First-principles data

PBE0-D3(BJ) run on gaseous Hf(NMe2)3(OSiMe3) finished: r(Hf-N) between the central atom and the ligand = 2.028 angstrom, r(Hf-O) between the central atom and the ligand = 1.950 angstrom, central Hf atomic charge from intrinsic atomic orbitals = 1.43 e, central-atom Hf charge from Bader charge analysis = 2.50 e
transition-state theory on r2SCAN+rVV10 run on a-Ta2O5 with a surface OH coverage of 4.7 per nm², reaction O-H* + Ru(tmm)(CO)3 → O-Ru(CO)3(tmm·H)* (Ru(tmm)(CO)3 = tricarbonyl(trimethylenemethane)ruthenium) at a full inhibitor layer of butanethiol (bound by BuSH + OH* → C4H9S* + H2O; 3.1 per nm²), 1.27 nm² slab cell, gas phase at 10 Pa (remark: not checked against measurements; one patch of a glass that a learned potential made; the product can fall back, so it assumes a further step that takes 1 s; the slab has a lower form; with estimated vibrations) finished: log10 of the site-normalized net reaction rate in s⁻¹ at 150 °C, with competing channels neglected = -12.4, log10 of the site-normalized net reaction rate in s⁻¹ at 250 °C, with competing channels neglected = -10.3, log10 of the site-normalized net reaction rate in s⁻¹ at 350 °C, with competing channels neglected = -10.2
optB88-vdW//rev-vdW-DF2 run on SiClCH2CHCH2(ads) → CH2CHCH2(ads) + SiCl(ads) on NiSi2(111) with Si termination (remark: not checked against measurements) finished: reaction energy with each species adsorbed separately = 0.43 eV
harmonic transition-state theory on rev-vdW-DF2 run on the reaction TaNBr4* + H* → TaNBr3* + HBr* on N-terminated ε-TaN(10-11) (remark: this method missed its lab check on barriers; close to its periodic image, so may depend on the cell's size; the barrier may be far too high, as the path may not begin at the reactant's lowest pose; only an estimate, as no saddle converged) finished: log10 k_fwd (s⁻¹ per site, unit coverages) at 200 °C = -22.9, log10 k_fwd (s⁻¹ per site, unit coverages) at 300 °C = -16.7, log10 k_fwd (s⁻¹ per site, unit coverages) at 400 °C = -12.3, log10 of the reverse rate constant in s⁻¹ at 300 °C, per site at unit coverages = -5.4
r2SCAN+rVV10 run on a 4-layer stack of MoS2 in AbA CaC BcB CbC stacking, sites lettered from the bottom, anions in capitals (remark: not checked against measurements) finished: valence-band maximum (VBM) at Γ vs. vacuum above the slab = -5.499 eV, projected weight of the highest-energy valence band state on layer 1 from the bottom = 19 %, projected weight of the highest-energy valence band state on layer 2 from the bottom = 49 %, projected weight of the highest-energy valence band state on layer 3 from the bottom = 28 %, projected weight of the highest-energy valence band state on layer 4 from the bottom = 5 %, CBM energy at the K point referenced to the top-surface vacuum level = -4.387 eV
LAK with a full core hole on r2SCAN geometries run on amorphous InGaZnO_x (In/Ga/Zn molar ratio 1/3/6), O atom (neighbours Ga at 1.83 Å (which has 3 O), Zn at 2.04 Å (4 O), Zn at 2.12 Å (4 O), Zn at 2.21 Å (3 O); 2.49 Å from the defect) at an O vacancy (charge 0; the missing O was bonded to 1 Ga and 3 Zn; nearest metals Zn at 1.4 Å, Zn at 1.6 Å, Zn at 2.0 Å, Ga at 2.5 Å and Zn at 2.9 Å), broadened by 1 eV, energy scale aligned to the experimental peak of ZnO (remark: not checked against measurements; a learned potential made the glass) finished: O K-edge XAS peak cross-section (1st of 4 peaks) = 1.05 Mb, X-ray absorption cross-section σ at the 2nd of 4 O K-edge peaks = 0.66 Mb, O K-edge XANES intensity at the top of peak 3 of 4 (as a cross section) = 0.63 Mb, oxygen K-edge X-ray absorption cross section at peak 4 of 4 = 0.44 Mb
scalar-relativistic r2SCAN run on isolated neutral Be–Cl atom pair, lab energies for Cl on stationary Be, classical scattering off the repulsive wall of the lowest electronic state found (remark: not checked against measurements) finished: nuclear stopping cross section at 493 eV = 289 eV Å², nuclear stopping cross section at 1480 eV = 401 eV Å², nuclear stopping cross section at 4934 eV = 520 eV Å², nuclear stopping cross section at 14801 eV = 529 eV Å²
ωB97M-V//ωB97X-D3(BJ) run on gaseous LaOF, name: fluorooxolanthanum finished: energy of the optimised cation relative to the vertically ionised molecule = -0.36 eV
PBE0-D3(BJ) on r2SCAN+rVV10 geometries run on non-crystalline Si2N2O, reaction Si-N + H2O → Si-OH + H-N of one molecule with one Si-N bond, lowest of all such bonds tested (remark: the same calculation in r2SCAN+rVV10 missed its lab check on reaction energies; a learned potential made the glass) finished: overall reaction energy from the free gas molecule and guest-free glass to the product (negative if downhill) = -1.98 eV
LAK + Boltzmann transport with a constant mean free path run on fcc Rh, r²SCAN geometry (remark: the same calculation in r2SCAN missed its lab check) finished: 295 K ordinary Hall coeff. (low field, − for electrons, + for holes) = 0.015 ×10⁻¹⁰ m³/C
LDA on r2SCAN+rVV10 geometries run on (100)-oriented freestanding β-Ga2O3 (C2/m) film 4 cation layers thick, pristine surface, indexed using lattice parameters 12.2, 3.0 and 5.8 Å (remark: not checked against measurements) finished: γ_surf (mean of both faces) = 0.77 J m-2, energy relative to the bulk β (C2/m) phase = 213.6 meV per cation, abs(E_vac(top face) − E_vac(bottom face)) = 0.01 eV
HSE06-D3(BJ)//r2SCAN+rVV10 run on AlN(11-20) clean surface, reaction Mg (adatom) + Al (top layer) → Mg (top layer) + Al (adatom) (an adatom's exchange into the top layer), lateral cell area of 1.07 nm² (remark: not checked against measurements) finished: E_act = 1.69 eV, ΔE‡_rev = 1.04 eV
transition-state theory on optB88-vdW//r2SCAN+rVV10 run on amorphous Si3N4 with 4.3 NH2 and 4.3 NH per nm², tetrakis(dimethylamido)hafnium adsorbed on a full inhibitor layer of HCOOH (bound by HCOOH + NH2* → CHO2* + NH3; 4.3 per nm²), 1.16 nm² cell (remark: not checked against measurements; one patch of a glass that a learned potential made; the slab has a lower form; with estimated vibrations) finished: Arrhenius activation energy of molecular desorption at 250 °C = 1.19 eV, log10 of the molecular desorption rate constant in s⁻¹ at 150 °C = 7.3, log10 of the molecular desorption rate constant in s⁻¹ at 250 °C = 10.0, log10 of the molecular desorption rate constant in s⁻¹ at 350 °C = 11.8
scalar-relativistic MP2 run on an isolated pair of neutral Br and Pb atoms, lowest electronic state found, relative to the separate atoms (remark: not checked against measurements; lacks spin-orbit coupling, which matters here) finished: interatomic potential energy U(r) at r = 1.1 Å = 163.5 eV, interatomic potential energy U(r) at r = 1.2 Å = 106.9 eV, interatomic potential energy U(r) at r = 1.3 Å = 70.73 eV, interatomic potential energy U(r) at r = 1.4 Å = 46.85 eV, interatomic potential energy U(r) at r = 1.5 Å = 30.72 eV, interatomic potential energy U(r) at r = 1.6 Å = 19.66 eV
HSE06 run on α-Al2O3, Ca substitutional on Al, net magnetization 1 μB (q = 0), 0 μB (q = -1) (remark: such values missed their lab check) finished: energy of the effective phonon mode at charge 0, 1D configuration coordinate for the 0/-1 transition = 53 meV, reorganization energy in charge state -1, from the optimized geometry of charge state 0 = 1.69 eV, Huang–Rhys factor S for relaxation in charge state -1 from the geometry of charge state 0 = 24, energy of the effective phonon mode at charge -1, 1D configuration coordinate for the 0/-1 transition = 63 meV, photoluminescence linewidth at 0 K for recombination of a conduction-band electron with the defect in charge state 0 = 0.86 eV
rev-vdW-DF2//r2SCAN+rVV10 run on Si(001)-(2×1) with SB steps having rebonded edges and H passivation away from the reaction site, reaction C2H2(g) → C2H2* (addition to dangling bonds; one C atom bonds to each site) at two neighbouring rebonded atoms at a step's foot (bare Si and bare Si), lateral cell area of 4.73 nm² (remark: not checked against measurements; one of the step's bonds has already formed) finished: energy of adsorption before reaction, with negative values for bound states = -0.89 eV